r²SCAN run on Zr4AgN2 (space group #63) finished: PDOS(E_F) of zirconium 4d orbitals per eV per atom of Zr = 0.49, PDOS(E_F) of silver 4d orbitals per eV per atom of Ag = 0.075, PDOS(E_F) of nitrogen 2p orbitals per eV per atom of N = 0.068